formula  system  method  remark  result
Si0.5Ge0.5(100)-(2×1), with one H on each dimer atom versus methylated amorphous SiO2 (a model of SiOCH), with 2.8 Si-CH3 and 1.4 OH per nm²  initial uptake of tricarbonyl(2,3-dimethylbutadiene)ruthenium with no inhibitor, at 10 Pa precursor  transition-state theory on HSE06-D3(BJ)//r2SCAN+rVV10 (no better than guessing on published processes)  r2SCAN+rVV10 missed its lab check on sticking probabilities; first steps on ideal surfaces, not a film's selectivity; one patch of a glass that a learned potential made; the slab may have a lower form; this approach missed its lab check on selectivity; uptake on H-terminated SiGe may be too low; uptake on SiOCH may be too low  log10 of the H/SiGe-to-SiOCH uptake rate ratio at 150 °C -1.2
TiN(100) (clean surface)  tricarbonyl(cycloheptatriene)molybdenum adsorbed on a full inhibitor layer of 3-hexyne (bound by hexyne → C6H9* + ½ H2; 2.8 per nm²), less one molecule per cell,, in-plane cell area 1.78 nm²  r2SCAN+rVV10  not checked against measurements; its electronic state is in doubt  molecular ΔE_ads (negative for binding) -1.32 eV
Si(100)-(2×1), with one H on each dimer atom versus amorphous SiO2 with 4.1 OH per nm²  initial uptake of bis(acetylacetonato)dicarbonylruthenium with no inhibitor, precursor at 10 Pa  transition-state theory on optB88-vdW//r2SCAN+rVV10 (no better than guessing on published processes)  r2SCAN+rVV10 missed its lab check on sticking probabilities; first steps on ideal surfaces, not a film's selectivity; one patch of a glass that a learned potential made; the slab has a lower form; this approach missed its lab check on selectivity; uptake on H-terminated Si may be too low; uptake on SiO2 is rough  base-10 logarithm of the ratio of uptake rates on H-passivated Si versus SiO2 at 250 °C -3.2; base-10 logarithm of the ratio of uptake rates on H-passivated Si versus SiO2 at 350 °C -3.0
CoSi2(111) terminating in a Si-Co-Si sandwich layer, without adsorbates  aniline adsorbed, in-plane cell area 1.10 nm²  r2SCAN+rVV10  not checked against measurements  molecular ΔE_ads (negative for binding) -1.30 eV
amorphous HfO2 with 6.7 OH per nm²  trimethylindium adsorbed on a full inhibitor layer of (dimethylamino)trimethylsilane (bound by SiMe3(NMe2) + H* → SiC3H9* + C2H7N; 2.5 per nm²), less one molecule per cell,, 1.19 nm² cell  transition-state theory on r2SCAN+rVV10  not checked against measurements; one patch of a glass that a learned potential made; with estimated vibrations  Arrhenius activation energy for molecular desorption (250 °C) 1.23 eV; log10 of the pre-exponential for desorption of the adsorbed molecule without reaction, in s⁻¹, at 250 °C 19.9; log10 of the molecular desorption rate constant in s⁻¹ at 150 °C 5.3; log10 of the molecular desorption rate constant in s⁻¹ at 250 °C 8.1; log10 of the molecular desorption rate constant in s⁻¹ at 350 °C 10.0
clean copper (111) surface  reaction Si(OH)(OtBu)3 → C12H27O4Si* + H* (by O-H scission; Si(OH)(OtBu)3 = tris(tert-butoxy)(hydroxy)silane), 10 Pa gas pressure, 1.48 nm² cell  transition-state theory on r2SCAN+rVV10  this method missed its lab check on sticking probabilities; assumes that the H is carried off  log10(r_net / s⁻¹) per site at 150 °C, competing reactions neglected 3.9; log10(r_net / s⁻¹) per site at 250 °C, competing reactions neglected 3.6; log10(r_net / s⁻¹) per site at 350 °C, competing reactions neglected 2.9; log10(r_net / s⁻¹) per site at 450 °C, competing reactions neglected 2.3
methylated amorphous SiO2 with 2.8 × 10¹⁴ Si-CH3/cm² and 1.4 × 10¹⁴ OH/cm² (SiOCH model)  reaction C3H9Si* + HNMe2 → C5H15NSi + H* (HNMe2 = dimethylamine) at a full inhibitor layer of (dimethylamino)trimethylsilane (bound by SiMe3(NMe2) + H* → SiC3H9* + C2H7N; 0.7 per nm²), 10 Pa gas pressure, 1.45 nm² cell  transition-state theory on HSE06-D3(BJ)//r2SCAN+rVV10  r2SCAN+rVV10 missed its lab check on layers' densities and losses; a higher saddle may lie on the way; one patch of a glass that a learned potential made; the slab may have a lower form  log10(r_net / s⁻¹) per site at 150 °C, competing reactions neglected -11.6; log10(r_net / s⁻¹) per site at 250 °C, competing reactions neglected -9.6; log10(r_net / s⁻¹) per site at 350 °C, competing reactions neglected -8.2; log10(r_net / s⁻¹) per site at 450 °C, competing reactions neglected -7.1
clean tungsten (110) surface  reaction HfCl4 → HfCl3* + Cl* at a full inhibitor layer of CF3C2H4SH (bound by CF3C2H4SH → C3H4SF3* + ½ H2; 6.1 per nm²), 10 Pa gas pressure, 1.48 nm² cell  transition-state theory on r2SCAN+rVV10  not checked against measurements; a higher saddle may lie on the way; a product has no bond to the surface, and might desorb; an inhibitor lifts off the surface, over an unknown barrier; from a constrained structure, not a true saddle; includes a rearrangement of the surface; the inhibitors move aside, over an unknown barrier; the top may be a constrained point on the way into the layer; with estimated vibrations  log10(k_rev/s⁻¹) at 250 °C -6.6
bare Pt(111)  reaction HfCp(NMe2)3 → C11H22HfN3* + H* (by C-H scission; HfCp(NMe2)3 = (cyclopentadienyl)tris(dimethylamido)hafnium), 1.07 nm² cell, gas at 10 Pa  transition-state theory on rev-vdW-DF2//r2SCAN+rVV10  this method missed its lab check on sticking probabilities; its electronic state is in doubt; with estimated vibrations  Arrhenius activation energy Ea with the adsorbed state as initial state, T = 250 °C 0.77 eV; log10 of the rate constant from the adsorbed state in s⁻¹ at 250 °C 6.7; log10(k_rev/s⁻¹) at 250 °C 2.8; base-10 logarithm of the reactive sticking coefficient, 250 °C 0.0
θ-TaN(0001), with a full layer of NH in the places of the next N  aniline adsorbed, 0.89 nm² cell, gas at 10 Pa  transition-state theory on rev-vdW-DF2//r2SCAN+rVV10  not checked against measurements; a structure isn't fully relaxed; its electronic state is in doubt  log10 of the equilibrium fractional coverage by the intact molecule at 250 °C, ignoring reactions -8.3
clean ruthenium (10-10) surface  reaction C5H14NSi* → CH2* + C4H12NSi* at a full inhibitor layer of (dimethylamino)trimethylsilane (bound by SiMe3(NMe2) → SiC5H14N* + ½ H2; 2.2 per nm²), in-plane cell area 0.92 nm²  optB88-vdW//r2SCAN+rVV10  r2SCAN+rVV10 missed its lab check on layers' densities and losses; its electronic state is in doubt; r2SCAN+rVV10's magnetism here may be an artefact; the products may lie far above their lowest places  ΔEr (products adsorbed on the surface) -0.24 eV
amorphous Al2O3 with 7.2 OH per nm²  reaction [C5H7O2]* + Hf(NMe2)4 → NMe2* + [C5H7O2]Hf(NMe2)3* (Hf(NMe2)4 = tetrakis(dimethylamido)hafnium) at a full inhibitor layer of acetylacetone (enol) (bound by Hacac + OH* → C5H7O2* + H2O; 3.6 per nm²), 1.11 nm² cell, gas at 10 Pa  transition-state theory on optB88-vdW//r2SCAN+rVV10  not checked against measurements; from a constrained structure, not a true saddle; one patch of a glass that a learned potential made; the product can fall back, so it assumes a further step that takes 1 s; the slab has a lower form; the top may be a constrained point on the way into the layer; with estimated vibrations  log10(r_net / s⁻¹) per site at 150 °C, competing reactions neglected -22.0; log10(r_net / s⁻¹) per site at 250 °C, competing reactions neglected -18.8
0.50 ML O/Mo(110) in the (2×1) phase (3-fold hollow sites)  reaction MoO2Cl2 → MoO2Cl* + Cl* at a full inhibitor layer of (dimethylamino)trimethylsilane (bound by SiMe3(NMe2) → SiC3H9* + C2H6N*; 1.1 per nm²), in-plane cell area 1.82 nm²  r2SCAN+rVV10  not checked against measurements; from a constrained structure, not a true saddle; the inhibitors move aside, over an unknown barrier  transition-state energy referenced to the reactants at infinite separation -2.39 eV; ΔE‡ (from the adsorbed state) 0.05 eV; change in transition-state energy on inhibition, inhibited minus uninhibited, most favourable site on each surface -0.26 eV
bare NiSi(010), in the setting Pnma, whose b is the shortest axis  reaction [C4H9S]* + Ru(tmm)(CO)3 → [C4H9S]Ru(tmm)(CO)2* + CO (Ru(tmm)(CO)3 = tricarbonyl(trimethylenemethane)ruthenium) at a full inhibitor layer of butanethiol (bound by BuSH → C4H9S* + H*; 4.4 per nm²), less one molecule per cell,, 1.13 nm² cell, gas at 10 Pa  transition-state theory on optB88-vdW//r2SCAN+rVV10  not checked against measurements; a spectator ligand has slipped on or left its metal; from a constrained structure, not a true saddle; other bonds change too; the product can fall back, so it assumes a further step that takes 1 s; the products lie above the transition state; the reference layer relaxed to a lower form; the slab has a lower form; with estimated vibrations  log10(r_net / s⁻¹) per site at 150 °C, competing reactions neglected -26.9; log10(r_net / s⁻¹) per site at 250 °C, competing reactions neglected -24.4; log10(r_net / s⁻¹) per site at 350 °C, competing reactions neglected -20.6
wz-CoO(0001) with 5.7 bridging OH nm⁻², as a model of the native oxide on cobalt  H2 adsorbed on a full inhibitor layer of bis(dimethylamino)dimethylsilane (bound by SiMe2(NMe2)2 + H* → SiC4H12N* + C2H7N; 2.8 per nm²), in-plane cell area 1.40 nm²  transition-state theory on r2SCAN+rVV10  this method missed its lab check on layers' densities and losses  log10 of the pre-exponential for desorption of the adsorbed molecule without reaction, in s⁻¹, at 250 °C 11.6; log10 of the molecular desorption rate constant in s⁻¹ at 150 °C 12.0; log10 of the molecular desorption rate constant in s⁻¹ at 250 °C 12.0; log10 of the molecular desorption rate constant in s⁻¹ at 350 °C 11.9; log10 of the molecular desorption rate constant in s⁻¹ at 450 °C 11.8
Cu2O(100) with 5.6×10¹⁴ cm⁻² bridging OH (copper native oxide model)  reaction HfCl4 → HfCl4* (between the inhibitors) at a full inhibitor layer of 3-hexyne (bound by hexyne + H* → C6H11*; 2.8 per nm²), 10 Pa gas pressure, 1.43 nm² cell  transition-state theory on HSE06-D3(BJ)//r2SCAN+rVV10  not checked against measurements; a lower path may exist; from a constrained structure, not a true saddle; the top may be a constrained point on the way into the layer; with estimated vibrations  log10 of the rate constant from the adsorbed state in s⁻¹ at 250 °C 0.4
Si(110):H with one Si–H bond per top-layer atom  reaction Si-H* + GeCl4 → Si-Cl* + GeHCl3, in-plane cell area 1.25 nm²  r2SCAN+rVV10  this method missed its lab check on barriers  ΔE‡ (from the adsorbed state) 1.75 eV; transition-state energy referenced to the reactants at infinite separation 1.44 eV
clean TiC(100) vs. a-SiO2 with 4.1 OH/nm²  initial uptake of MoOCl4 with no inhibitor, at 10 Pa precursor  transition-state theory on rev-vdW-DF2//r2SCAN+rVV10 (no better than guessing on published processes)  this method missed its lab check on sticking probabilities; first steps on ideal surfaces, not a film's selectivity; one patch of a glass that a learned potential made; the slab has a lower form; this approach missed its lab check on selectivity; uptake on TiC(100) may be too high  log₁₀ of the uptake selectivity ratio, TiC(100) over SiO2, at 250 °C 2.3; log₁₀ of the uptake selectivity ratio, TiC(100) over SiO2, at 400 °C 2.9; log₁₀ of the uptake selectivity ratio, TiC(100) over SiO2, at 550 °C 3.2
bare C54-TiSi2(001)  reaction Ru(EtCp)(dmpd) → C14H19Ru* + H* (by C-H scission; Ru(EtCp)(dmpd) = (2,4-dimethylpentadienyl)(ethylcyclopentadienyl)ruthenium), 1.57 nm² cell, gas at 10 Pa  transition-state theory on optB88-vdW//r2SCAN+rVV10  r2SCAN+rVV10 missed its lab check on sticking probabilities; a higher saddle may lie on the way; the slab has a lower form; with estimated vibrations  base-10 logarithm of the reactive sticking coefficient, 250 °C 0.0
W native oxide, modeled as a-WO3 with 4.1 OH/nm²  reaction MoCl5 → MoCl4* + Cl* at a full inhibitor layer of acetic acid (bound by AcOH + OH* → C2H3O2* + H2O; 3.4 per nm²), less one molecule per cell,, in-plane cell area 1.46 nm²  optB88-vdW//r2SCAN+rVV10  not checked against measurements; a higher saddle may lie on the way; an unconfirmed saddle; one patch of a glass that a learned potential made  transition-state energy referenced to the reactants at infinite separation -0.68 eV; ΔE‡ (from the adsorbed state) 0.47 eV; change in transition-state energy on inhibition, inhibited minus uninhibited, most favourable site on each surface 0.14 eV
clean iridium (111) surface  tetrakis(dimethylamido)hafnium adsorbed on a full inhibitor layer of aniline (bound by aniline → aniline*; 1.3 per nm²), in-plane cell area 1.59 nm²  optB88-vdW//r2SCAN+rVV10  not checked against measurements  molecular ΔE_ads (negative for binding) -1.36 eV
hydroxylated w-ZnO(0001) with 5.6 bridging OH nm⁻²  reaction O-H* + Ru(dmbd)(CO)3 → O-Ru(CO)3(dmbd·H)* (Ru(dmbd)(CO)3 = tricarbonyl(2,3-dimethylbutadiene)ruthenium), in-plane cell area 1.08 nm²  HSE06-D3(BJ)//r2SCAN+rVV10  r2SCAN+rVV10 missed its lab check on barriers; a lower path may exist; a lower, reacted state exists; the polar slab has an unscreened field  ΔE‡ (from the adsorbed state) 1.75 eV
a-MoO3 with 4.1 OH/nm² (Mo native oxide model)  tetrakis(dimethylamido)hafnium adsorbed on a full inhibitor layer of butylphosphonic acid (bound by BuPO3H2 + OH* → PC4H10O3* + H2O; 3.4 per nm²), less one molecule per cell,, 10 Pa gas pressure, 1.46 nm² cell  transition-state theory on HSE06-D3(BJ)//r2SCAN+rVV10  not checked against measurements; its electronic state is in doubt; may be too low, as electrons probably enter the slab's coarsely sampled conduction band; one patch of a glass that a learned potential made; the reference layer relaxed to a lower form; with estimated vibrations  log10 of the equilibrium fractional coverage by the intact molecule at 250 °C, ignoring reactions -2.1
NiAl(110) (clean surface)  reaction Hf(OtBu)4 → C16H35HfO4* + H* (by C-H scission; Hf(OtBu)4 = tetrakis(tert-butoxo)hafnium), in-plane cell area 0.92 nm²  optB88-vdW//r2SCAN+rVV10  r2SCAN+rVV10 missed its lab check on barriers; crowded by its periodic images  ΔE‡ (from the adsorbed state) 1.12 eV; transition-state energy referenced to the reactants at infinite separation -0.98 eV